First-principles data

formula & symmetry & system & method & density of states within about 0.2 eV of the Fermi level [states/eV per atom] & energy relative to the unstrained cell [meV/atom] & mean in-plane stress, positive in tension [GPa] \\
\hline
Al1 As1 B1 Sb1 & R3m, rhombohedral & (0001) biaxial strain, ε$_{∥}$ = +1.5%, ε$_{⊥}$ = 0 & DFT-r2SCAN & 0.110 & 3.841 & 1.980 \\